DFT results

1. GaIn3 (#123): r²SCAN real permittivity ε′ at 633 nm -42, imaginary part of the dielectric function at 633 nm 18
2. MgPtZr (#62): r²SCAN real permittivity ε′ at 633 nm -5.0, imaginary part of the dielectric function at 633 nm 20
3. As2La6S3Sb (#12): r2SCAN+rVV10 real permittivity ε′ at 633 nm 6.4, imaginary part of the dielectric function at 633 nm 3.0
4. LaNiGa (P21/c): r²SCAN real permittivity ε′ at 633 nm 3.4, imaginary part of the dielectric function at 633 nm 21